Formula	Symmetry	Functional	Shear modulus [GPa]	Elastic modulus (E) [GPa]
K3 Ni2 O6 Sb1	C2/m	r²SCAN+U	63	158
YRu2Sb	Fm-3m	DFT-r2SCAN	89	227
I1 Sb1 Te1	C2/m	r²SCAN+D4	9	23
Ag1 In1 Ti1	F-43m	DFT-r2SCAN	37	98
MnSnGeO6	P42nm	r²SCAN+U	122	311
B1 Ir1 La1	P2<sub>1</sub>/c	DFT-PBEsol	34	92
Bi3Os2ReO11	Pnnn	DFT-r2SCAN	81	211
MgP2	Pna21	r²SCAN+rVV10	24	63
BiSb	Fm-3m	r²SCAN+rVV10	30	78
B2 RhAl	Pm-3m	DFT-PBEsol	112	285
Cu2Mg2Hg3CdGa2Te10	C2	r²SCAN+rVV10	17	46
KTP-type KGeO(PO<sub>4</sub>)	-	DFT-r2SCAN	62	156
tetragonal zircon BiVO<sub>4</sub>	-	r²SCAN+D4	38	104
As2 Cd1	Pna2<sub>1</sub>	r²SCAN+rVV10	22	58
Se5 Te1	P1	r²SCAN+rVV10	10	25
Mg1 O6 Sr1 Te1 Zn1	P-3	DFT-r2SCAN	51	131
As3 Ge1 Mo1 Nb1	Cm	DFT-r2SCAN	99	240
O4 Pb1 Tl2 V1	P2<sub>1</sub>/m	r²SCAN+U	13	33
In1 N3 Nb6	P6<sub>3</sub>/mmc	DFT-r2SCAN	95	248
K1 Mo2 Na1 O4	P6<sub>3</sub>/mmc	r²SCAN+U	59	150
Al2 Cu1 Ni1	Fm-3m	r²SCAN+rVV10	75	194
Be1 O3 Ti2	P-62m	r²SCAN+U	106	264
Ru2TiGe	P63/mmc	r²SCAN+rVV10	54	148
Al2 Co4 Mn1 Sc1	P4/mmm	DFT-r2SCAN	107	258